DFT results

We ran ωB97M-V//PBE0-D3(BJ) on the gas-phase reaction W(OEt)6 → W(OH)(OEt)5 + C2H4 (remark: not checked against measurements) and found that its heat of reaction at 298 K (ΔH, negative if exothermic) is 69.4 kJ/mol, its reaction Gibbs free energy at 298 K and 1 bar is 18 kJ/mol, its reaction Gibbs free energy at 500 K and 1 bar is -19 kJ/mol and its reaction Gibbs free energy at 700 K and 1 bar is -55 kJ/mol. When MoOBr$_{4}$* → MoOBr$_{3}$* + Br* on the Mo/N-terminated β-Mo$_{2}$N(001) surface is calculated with harmonic transition-state theory on r2SCAN+rVV10//rev-vdW-DF2 (remark: the same calculation in rev-vdW-DF2 missed its lab check on barriers), the log10(k$_{f}$/s⁻¹) at 200 °C is 12.4, the log10(k$_{f}$/s⁻¹) at 300 °C is 12.5, the log10(k$_{f}$/s⁻¹) at 400 °C is 12.5, the log10 k$_{b}$ (s⁻¹ per site, unit coverages) at 300 °C is 1.5 and the log10 of the reactive sticking probability at 300 °C is 0.0. We ran RPBE ΔSCF on r2SCAN+rVV10 geometries on a Cl atom (bonded to 3 Rh of the surface) of reacted HCl (split into Cl (on Rh) and H (on Rh)) on pristine rhodium (111) substrate (adsorption density 1.01 nm⁻²) (remark: not checked against measurements; other products may be lower) and found that its Cl 2p3/2 BE shift (after adding the work function of the surface without adsorbates, reference: Cl attached to H in HCl vapor) is -3.69 eV. When an O atom (bonded to 2 Ga and 1 Zn; 2.85 Å from the defect) at interstitial H (charge -1; as H on metal; nearest metals Ga at 1.9 Å, In at 1.9 Å, Ga at 3.2 Å, Ga at 3.2 Å and Ga at 3.4 Å) in InGaZnO$_{4}$ with an amorphous structure is calculated with DFT (r2SCAN) (remark: such values missed their lab check; a learned potential made the glass; usually not the lowest form at this charge; includes a lasting rearrangement of the glass), the oxygen-17 quadrupolar coupling C_Q is 4.51 MHz and the electric field gradient asymmetry parameter is 0.49. We ran r2SCAN+rVV10 on the reaction O-H* + RuCp2 → O-Ru(C5H5)* + CpH (first ligand exchange) on α-cristobalite SiO2(101) with 4.9 single silanols per nm² (1.63 nm² cell) (remark: this method missed its lab check on barriers) and found that its transition-state energy relative to the adsorbed state is 1.87 eV, its transition-state energy relative to the separated reactants is 1.03 eV, its reverse activation energy from the adsorbed products is 0.68 eV and its E$_{a}$,overall incl. desorption (largest energy increase from any state to a later one) is 3.08 eV. We ran hybrid DFT (HSE06) on Ag replacing one Pd atom in isolated 1L pentagonal PdSe$_{2}$ (remark: such sites, shapes and spins missed their lab check) and found that its M$_{tot}$ (spin only, q = -1) is 0.0 μB, its nearest-neighbour Ag–Se distance in charge state -1 is 2.67 angstrom and its Bader (QTAIM) charge of the Ag atom, q = -1 is 0.34 e. When gaseous [Ga(OiPr)]2 is calculated with PBE0-D3(BJ), the minimum Ga-O distance from the central atom to a ligand is 2.003 angstrom, the maximum Ga-O distance between the central atom and its ligands is 2.029 angstrom, the partial charge on the central Ga from IAO population analysis is 0.36 e, the Bader charge of the central Ga atom is 0.71 e and the distance between the two central atoms is 3.208 angstrom. When an O atom (bonded to 2 In and 2 Zn; 3.26 Å from the defect) at an O vacancy (charge 0; the missing O was bonded to 3 In and 1 Zn; nearest metals In at 1.7 Å, In at 2.1 Å, Zn at 2.4 Å, In at 2.7 Å and Zn at 3.1 Å) in amorphous oxide with a metal composition of In:Ga:Zn = 4:2:3 is calculated with LAK on r2SCAN geometries (remark: such values missed their lab check; a learned potential made the glass; it may ionize in a larger cell), the oxygen-17 quadrupolar coupling C_Q is 2.12 MHz.